At the HSE06 level, the potassium gold thallium arsenide KAu3Tl2As2 [No. 166] shows a computed band gap of 0.77 eV. According to r²SCAN+U, the chromium vanadium bromide CrVBr4 [No. 15] has an energy advantage of parallel spin alignment over the best alternative arrangement of -7 meV per magnetic atom.